Simulation summary

We ran DFT-HSE06 on Mg substituting for Si in β-silicon nitride (charge -1, spin 1/2, about Cs symmetry, nucleus: Mg with 4 N at 1.93 to 2.01 Å, part of the defect, 2.01 Å from the atom with the most spin) (remark: the isotropic part lacks core polarization) and found that its ²⁵Mg isotropic hyperfine coupling constant is 2.72 MHz and its anisotropic ²⁵Mg hyperfine coupling constant b (A∥ = a + 2b) is -0.17 MHz.
We ran r2SCAN-D4/SMD//B3LYP-D4 on the aqueous cleavage of the B-F bond of [B(OH)F2-F]⁻ by water (3 further explicit waters, in pure water, dissociative path) (remark: this method missed its lab check; the change with temperature is unreliable; rough, as its top isn't a saddle) and found that its log₁₀(k_TST/s⁻¹) per bond (pure H₂O, 80 °C) is -0.2 and its log₁₀(k_TST/s⁻¹) per bond (pure H₂O, 160 °C) is 1.1.
We ran rev-vdW-DF2//r2SCAN+rVV10 on the reaction HfBr* + 3 F* → Hf vacancy + HfF3Br(g) at a top Hf atom (originally bonded to already come out onto the surface, 6.3 Å from its site, and has 6 F) on F-terminated m-HfO₂(1̄11) (18.3 F nm⁻²) (in a rebuilt form of the surface, 1.31 nm² cell) (remark: not checked against measurements; the surface has many rebuilt forms, and lower ones may exist; the surface is metastable, as it has a lower form) and found that its energy change on desorption of the etch product is 2.46 eV.
We ran DFT-r2SCAN on the C–H complex (C_Si–Hᵢ) in low quartz (silica) (charge -1) and found that its Q_O (Bader, single atom at r = 3.4 Å from the defect centre) is -1.62 e, its Q_O (Bader, single atom at r = 3.5 Å from the defect centre) is -1.62 e, its Q_O (Bader, single atom at r = 3.6 Å from the defect centre) is -1.62 e, its Q_O (Bader, single atom at r = 3.8 Å from the defect centre) is -1.62 e, its Q_O (Bader, single atom at r = 4.1 Å from the defect centre) is -1.62 e and its Q_Si (Bader, single atom at r = 4.3 Å from the defect centre) is 3.23 e.
When HF₂⁻-mediated Si–O bond scission in the SiO₂ model cluster Si(OH)F₂-OSiH₃ in water (1 further explicit water, etchant at 1 mol/L, associative path) is calculated with B3LYP-D4/C-PCM (remark: this method missed its lab check; with so few waters the separated reactants lie too high, so the etchant seems too reactive), the increase in Gibbs energy at 25 °C across the pair of points setting the barrier in ωB97M-V is 46.2 kJ mol⁻¹.
We ran r2SCAN+rVV10 on the reaction Hf(NEtMe)4 → Hf(NEtMe)3* + NEtMe* (Hf(NEtMe)4 = tetrakis(ethylmethylamido)hafnium) on bare (0001) face of ruthenium (1.01 nm² cell) (remark: not checked against measurements) and found that its ΔE_rxn (separated reactants → adsorbed products) is -3.17 eV.
We ran DD-PBE0 on interstitial O in amorphous InGaZnO4 of low density (4.75 g/cm³) (at a site where it rests at charge 0 as a peroxide ion, with O bonded to Zn at 1.92 Å, In at 2.20 Å, and O bonded to In at 2.14 Å, In at 2.31 Å) (remark: a learned potential made the glass; not checked against measurements, and a related check on crystals missed; a single hole may be bound too weakly; one site in one model; includes a lasting rearrangement of the glass) and found that its U_eff is -0.93 eV.
We ran CCSD(T)//ωB97X-D3(BJ) on the electron-impact fragmentation of Si(NCO)₃ gas into the positive ion Si(NCO)₂⁺ and the negative ion NCO⁻ (remark: not checked against measurements) and found that its thermodynamic threshold (T = 0 K) is 8.82 eV.
When the polar Pca2₁ phase of Hf₀.₅Zr₀.₅O₂ with 6.25 cat.% La and compensating vacancies on 1.56% of O sites ((001) film at -1% biaxial strain, one quasi-random Hf15Zr15La2O63 cell) is calculated with r2SCAN+rVV10 (remark: not checked against measurements), the lattice constant a is 5.228 Å, the b-axis length is 5.015 Å and the c lattice parameter is 5.143 Å.
When the etch step (*C)2SiH2 + H(g) → (*C)SiH2• + *CH (H• breaking the Si-C back bond, from the C side; once the site has reacted with 1 H2) on (0001) face of 4H-SiC with one hydrogen atom bonded to every surface silicon atom (0.98 nm² cell) is calculated with RPBE//r2SCAN+rVV10 (remark: not checked against measurements; on the hexagonally stacked one of this polytype's two terraces; other bonds change too), the energy change on forming the product from the separated reactants is -0.33 eV.
When P21/c Hf₀.₅Zr₀.₅O₂ co-doped with 12.5% Gd and 6.25% Si on the cation sublattice, charge-compensated by vacancies on 3.12% of O sites (stress-free, one quasi-random Hf13Zr13Gd4Si2O62 cell) is calculated with DFT-r2SCAN (remark: not checked against measurements; a more distorted form of the stress-free polar phase is lower), the ΔE relative to the polar Pca2_1 phase is -15.8 meV per formula unit.
We ran HSE06 on r2SCAN+rVV10 geometries on the antipolar Pbca polymorph of HfO₂ containing 3.12% vanadium in its cation sublattice and 1.56% nitrogen in its anion sublattice (stress-free, one quasi-random Hf31VO63N cell) (remark: not checked against measurements) and found that its computed bandgap (counting any defect levels) is 3.88 eV.
When SnS-structured monolayer GeS (at -2% strain along the armchair axis with the other axis held, relaxed from a polar start) is calculated with DFT-r2SCAN (remark: not checked against measurements), the lattice constant along the armchair direction is 4.596 Å, the zigzag lattice parameter a_zz is 3.535 Å, the thickness from atomic positions (z_max − z_min) is 2.61 Å, the off-centre shift of the cations in the armchair direction is 0.691 Å, the in-plane 2D polarization is 550 pC/m and the mean effective charge of a metal cation over its polar off-centre shift is 4.0 e.
When the dissociation of HfCl₂(OH)₂ into HfCl(OH)₂ and Cl in the gas phase is calculated with CCSD(T)//ωB97X-D3(BJ) (remark: not checked against measurements), the BDE(0 K) is 5.30 eV.
We ran LAK on r2SCAN geometries on an In atom (bonded to 5 O; 3.45 Å from the defect) (the higher in coupling of 2 such) at an O vacancy holding one H (charge -1; as H on metal; the missing O was bonded to 2 In and 1 Ga; nearest metals In at 2.0 Å, In at 2.0 Å, In at 3.4 Å, In at 3.4 Å and In at 3.5 Å) in amorphous In-Ga-O with In:Ga = 3:1 (remark: such values missed their lab check, which had only other elements; a learned potential made the glass; metals trap two of the electrons, and in HSE06 such forms are almost never as stable as charge +1) and found that its ¹¹⁵In nuclear quadrupole coupling constant (C_Q) is 274 MHz.
We ran B2GP-PLYP-D3(BJ)//ωB97X-D3(BJ) on InBr₂(C₂H₄)⁻ formation by electron attachment to gas-phase InBr₃(C₂H₄) with loss of a neutral bromine atom (remark: not checked against measurements) and found that its thermodynamic threshold (T = 0 K) is 0.16 eV.
When the C–Zn complex (C_Si–Zn_Si) in Si (silicon) (charge -1, spin 1/2, about Cs symmetry, nucleus: Si with 4 Si at 2.36 to 2.38 Å, 2.37 Å from the atom with the most spin, mean of 2 alike) is calculated with DFT-HSE06 (remark: the isotropic part lacks core polarization), the ²⁹Si Fermi contact term is -20.2 MHz and the axial component b of the ²⁹Si hyperfine tensor (A∥ = a + 2b) is -5.97 MHz.
When the reaction Al(Me-amd)(CH3)* → Al(CH3)* + Me-amd* on Ni(111) (Me-amd: N,N'-dimethylacetamidinate) is calculated with r2SCAN+rVV10//rev-vdW-DF2 (remark: this method puts whole depositions too far uphill), the ΔE of reaction with adsorbates at infinite separation is 0.11 eV.
We ran scalar-relativistic r2SCAN on an isolated pair of neutral H and Re atoms (lowest electronic state found, positive if the Re end is positive) and found that its μ at 0.07 Å separation is 0.06 D, its μ at 0.1 Å separation is 0.08 D, its μ at 0.125 Å separation is 0.10 D, its μ at 0.15 Å separation is 0.14 D, its μ at 0.2 Å separation is 0.16 D and its μ at 0.25 Å separation is 0.21 D.
We ran rev-vdW-DF2 + harmonic transition-state theory on O diffusion into the Ta(110) surface (1.6 O atoms/nm², from its most stable site on the surface to that up to 2.15 Å deep) and found that its base-10 logarithm of the rate constant in s⁻¹ at 200 °C is -8.3, its base-10 logarithm of the rate constant in s⁻¹ at 300 °C is -4.6 and its base-10 logarithm of the rate constant in s⁻¹ at 400 °C is -2.0.
We ran r2SCAN+rVV10 on an isolated slab with 8 metal-atom layers built from bulk ferroelectric Pca21 ZrO₂ in the (101) orientation (polar axis c, at +1.5% biaxial strain, with 1 × (OH⁻ added on the positive face and H⁺ added on the negative face) per 38 Å² cell) (remark: not checked against measurements) and found that its bulk-normalized polar displacement at the slab center (component along the bulk polarization) is 103 %, its magnitude of the in-plane cation–anion polar displacement at the film center is 0.186 Å and its polar cation shift u_⊥ w.r.t. anions (film center, toward the + face) is 0.210 Å.
We ran rev-vdW-DF2//r2SCAN+rVV10 on the reaction 1/2 F2(g) → F(surface) on initially bare diamond(100), with symmetric dimers (2×1), after adsorbing 7.9 F per nm² (1.01 nm² cell) (remark: r2SCAN+rVV10 missed its lab check on metals; r2SCAN+rVV10's magnetism here may be an artefact) and found that its avg. reaction energy, zero to current coverage is -3.76 eV and its avg. reaction energy, initial coverage 4.0 nm⁻², final coverage as stated is -3.75 eV.
When the aqueous oxidation of the Si-Si bond of SiF-Si across the dimer of a nine-atom cage cut from Si(100) and capped with H (a cluster model of silicon) by HO2⁻ (3 further explicit waters, etchant at 1 mol/L, multistep oxidation) is calculated with ωB97M-V/C-PCM//B3LYP-D4 (remark: this method missed its lab check), the ΔG of the reactant complex vs. separated reactants (25 °C) is 24.0 kJ mol⁻¹, the ΔG at 25 °C from the separated reactants to the first transition state (Si–O bond formation with hydrogen transfer) is 35.2 kJ mol⁻¹, the G_rel of the 1st intermediate (adduct, T = 25 °C, referenced to separated reactants) is -28.8 kJ mol⁻¹, the Gibbs free energy of TS2 (Si–Si bond cleavage) relative to the separated reactants at 25 °C is -14.4 kJ mol⁻¹, the second-intermediate free energy referenced to the free reactants (bond broken, entering group bonded to the centre, 25 °C) is -34.2 kJ mol⁻¹ and the Gibbs energy of the third transition state relative to the separated reactants (Si-O forms, O-O breaks and 2 H transfers, 25 °C) is 14.0 kJ/mol.
When an O vacancy in amorphous In-Ga-Zn oxide (In:Ga:Zn = 2:3:1) (174-atom sample no. 1) is calculated with HSE06 (relaxed in HSE06) (remark: a learned potential made the glass; not checked against measurements), the percolation barrier for migration, referenced to the deepest site, charge +2 is 1.69 eV.
When an O vacancy near the interface of HfO2/SiO2 on Si(110) (2.9 Å into the amorphous HfO2 from interface 2, the first interface of SiO2 with HfO2, at a site bonded to 4 Hf) is calculated with DFT-r2SCAN (remark: one site in one model; shallow levels aren't counted; the defect moves or rebonds away from this site; a lower structure may be missing), the q for all E_F within the Si band gap is 2 e.
We ran binary-encounter-Bethe (BEB) theory on Hartree-Fock orbitals with an ωB97M-V threshold on gaseous WBr2 (name: tungsten dibromide) (remark: not checked against measurements; Hartree-Fock's electronic state may differ from DFT's) and found that its total cross section for ionization by electron impact at 10 eV is 0.186 Å², its total cross section for ionization by electron impact at 12 eV is 0.729 Å², its total cross section for ionization by electron impact at 15 eV is 2.98 Å², its total cross section for ionization by electron impact at 20 eV is 6.42 Å², its total cross section for ionization by electron impact at 30 eV is 10.2 Å² and its total cross section for ionization by electron impact at 50 eV is 12.7 Å².
When CH₃OH on the Si-terminated (110) surface of Mo₅Si₃ is calculated with RPBE//rev-vdW-DF2 (remark: the same calculation in rev-vdW-DF2 missed its lab check), the adsorbate binding energy (negative = attractive) is 0.06 eV and the formation energy taking CH₄(g), H₂O(g) and H₂(g) as reference states is 1.34 eV.
We ran DFT-r2SCAN on an added La atom in a-Ta₄N₅ (relaxed from the largest voids, mean over sites) (remark: not checked against measurements; a learned potential made the glass; the glass settled further at some sites) and found that its solution energy relative to bulk La is -1.00 eV.
When the reaction Et2S → C2H5S* + C2H5* (Et2S = diethyl sulfide) on bare (111) face of copper (0.88 nm² cell, gas at 10 Pa) is calculated with transition-state theory on rev-vdW-DF2//r2SCAN+rVV10 (remark: this method missed its lab check on sticking probabilities; a structure isn't fully relaxed; with estimated vibrations), the decadic logarithm of the rate coefficient in s⁻¹ for reaction out of the adsorbed state at 250 °C is 0.2.
When the gas-phase ion-pair formation e⁻ + Si(OH)3(OMe) → Si(OH)2(OMe)⁺ + OH⁻ + e⁻ is calculated with PBE0-D3(BJ)//ωB97X-D3(BJ) (remark: not checked against measurements), the thermodynamic threshold (T = 0 K) is 10.62 eV.
We ran r2SCAN+rVV10 on a free-standing (111) film of 2 cation layers cut from polar orthorhombic (Pca21) Hf0.5Zr0.5O2 (polar axis c, Hf and Zr in alternate planes, with 4 H2O taken up on each face and 1 × (H⁺ taken off on the positive face and H⁺ added on the negative face) per 45 Å² cell) (remark: not checked against measurements) and found that its mean bond distance to the cations for 2-coordinate OH on the negatively polarised face is 2.20 Å, its ⟨q_Bader⟩ for OH coordinated by 2 cations on the negative polar face is -0.70 e, its mean Bader charge of H2O bound to no cations (at the polarization's negative face) is -0.01 e, its average cation–H₂O bond length for 1-fold coordinated H₂O on the negative polar surface is 2.39 Å and its average Bader charge q_B of H₂O attached to 1 cation on the negatively polarised face is 0.00 e.
When a Zn atom (bonded to 4 O at 1.92 to 1.99 Å) in amorphous indium gallium zinc oxide with an atomic ratio of In:Ga:Zn = 1:3:2 (defect-free, quenched sample 7) is calculated with HSE06 on r2SCAN geometries (remark: such values missed their lab check; a learned potential made the glass), the C_Q(⁶⁷Zn) is 9.8 MHz.